Simulation summary

PdTe2 (space group P-3m1), +1.5% biaxial strain in the (10-10) plane; MGGAC; DOS near E_F (about ±0.2 eV) 0.439 states/eV per atom; average v_F 5.843 10⁵ m/s
CoNiSi2 (space group P21), (010) plane strained biaxially by +3.6%, remaining dimensions unchanged; GGA-PBEsol (remark: doubtful: the average over energy may be far from the value at the Fermi level itself, and can even change the other way); DOS near E_F (about ±0.2 eV) 0.437 states/eV per atom
La6In2N (space group Fm-3m); LDA (VWN); DOS near E_F (about ±0.2 eV) 1.000 states/eV per atom
Ga2Al2NSb3 (space group P3m1); GGA-PBEsol; DOS near E_F (about ±0.2 eV) 0.149 states/eV per atom
BiGaAs2 (space group R3m); mBEEF; DOS near E_F (about ±0.2 eV) 0.254 states/eV per atom; average v_F 5.029 10⁵ m/s
WC-type vanadium carbide; GGA-PBEsol; DOS near E_F (about ±0.2 eV) 0.853 states/eV per atom; average v_F 2.606 10⁵ m/s; spin polarisation near the Fermi level -12.76 %; shear modulus (VRH average) 149.7 GPa; VRH Young's modulus 383.6 GPa; c11 474.8 GPa; vs experiment: VC (Fm-3m): shear modulus 157 GPa (298 K); VC (cubic, Fm-3m): Young's modulus 430 GPa
SnMo2Se4Te2 (space group Cm); BEEF-vdW; DOS near E_F (about ±0.2 eV) 0.329 states/eV per atom
Sc4RhCu2In (space group R-3m), at a pressure of 16 GPa; SG4; DOS near E_F (about ±0.2 eV) 0.634 states/eV per atom